First-principles data

According to RPBE ΔSCF on r2SCAN+rVV10 geometries, a surface Mo atom (bonded to 10 Mo, and to Cl of the adsorbate; level with the adsorbate-free surface's top heavy atom; one of 4 alike) beside reacted TiCl4 (split into Cl2Ti (on Mo) and 2 × Cl (on Mo)) on uncovered (110) face of molybdenum (adsorbate coverage of 0.89 per nm²) (remark: its lab check passed, but had no case like this; other products may be lower) has a Mo 3d5/2 core-level binding energy (CLBE, Fermi-level reference, aligned to one measured peak) of 227.72 eV and a XPS chemical shift of Mo 3d5/2 from the substrate component of -0.18 eV.